Simulation summary

1. WPO5 in Pnma: r²SCAN (remark: doubtful: it includes the strain energy of another functional's geometry) E_f -2.30 eV/atom
2. Pt₃SSe₂Te₃, isolated sheet: rSCAN (remark: doubtful: it includes the strain energy of another functional's geometry) E_f -0.36 eV/atom
3. HfTiVN₃ in No. 156: MS2 (remark: doubtful: it includes the strain energy of another functional's geometry) E_f -1.55 eV/atom
4. YGa5N6 in P-3m1: WC (remark: doubtful: it includes the strain energy of another functional's geometry) E_f -0.36 eV/atom
5. AsNbO₄ in No. 52: MACE-MPA-0 (machine-learned potential) E_f -2.12 eV/atom
6. In3AlP3Sb in Amm2: DFT-LDA E_f -0.23 eV/atom
7. NaCoGe₃O₈ in No. 7: PBE+U E_f -1.94 eV/atom
8. kesterite CZTSe in No. 82: SevenNet-0 (machine-learned potential) E_f -0.41 eV/atom; vs measured: formation enthalpy -391.91 kJ/mol (298 K, calorimetry from elements)
9. ScIn₂Al₂N₅ in No. 160: MS2 E_f -0.82 eV/atom
10. Au3Ag5 in Pm: GGA-PBE E_f -0.03 eV/atom
11. KScRu₂O₆ in No. 123: GGA-PBE (remark: doubtful: it includes the strain energy of another functional's geometry) E_f -1.44 eV/atom
12. SrAl2ZrO6 in I-42m: MS2 (remark: doubtful: it includes the strain energy of another functional's geometry) E_f -3.09 eV/atom
13. Y₄HfZrSi₂O₁₄ in No. 8: GGA-PBEsol (remark: doubtful: it includes the strain energy of another functional's geometry) E_f -3.42 eV/atom
14. KNaAgI₃ in No. 25: PBE+D3 E_f -1.19 eV/atom
15. bridgmanite (magnesium metasilicate): SevenNet-0 (machine-learned potential) E_f -2.63 eV/atom; vs measured: formation enthalpy -1445.1 kJ/mol (perovskite (orthorhombic), 298 K)
16. GeSSe in P21/m: DFT-LDA (remark: doubtful: it includes the strain energy of another functional's geometry) E_f -0.24 eV/atom
17. SnSrZr2O6 in Amm2: GGA-PBEsol E_f -2.95 eV/atom
18. Fe₂Ni₃ in No. 166: MACE-MPA-0 (machine-learned potential) E_f 0.03 eV/atom
19. CoCuMo₂ in No. 123: SevenNet-0 (machine-learned potential) E_f 0.08 eV/atom
20. Ti₃NbN₄ in No. 123: GGA-PBE E_f -1.55 eV/atom
21. AlB₅N₅P in No. 156: PET-OMat-S (machine-learned potential) (remark: doubtful: it includes the strain energy of another functional's geometry) E_f -0.51 eV/atom
22. PbTi₂HfO₆ in No. 155: PW91 (remark: doubtful: it includes the strain energy of another functional's geometry) E_f -2.69 eV/atom
23. RbLiSO in No. 156: LAK E_f -1.15 eV/atom
24. In₃GaAlAs₅ in No. 8: GGA-PBE E_f -0.30 eV/atom
25. MoReS₄ in No. 8: r²SCAN+rVV10 (remark: doubtful: it includes the strain energy of another functional's geometry) E_f -0.73 eV/atom
26. PbSbO3 in Pm-3m: GGA-PBE E_f -1.08 eV/atom
27. SbFeO₃ in No. 161, ferromagnetic: LAK (remark: doubtful: it includes the strain energy of another functional's geometry) E_f -1.35 eV/atom
28. In2Al3NAs4 in R3m: GGA-PBEsol E_f -0.22 eV/atom
29. Li₂ScBiS₄ in No. 12: GGA-PBEsol E_f -1.28 eV/atom
30. Cs₃Sr in No. 221: DFT-LDA E_f 0.13 eV/atom
31. W2CoCu in P4/mmm: r²SCAN E_f 0.52 eV/atom
32. ordered Sn₀.₅Ge₀.₅ in No. 194: DFT-LDA (remark: doubtful: it relaxed to a cell whose proportions differ from the given one's by over 8%) E_f 0.15 eV/atom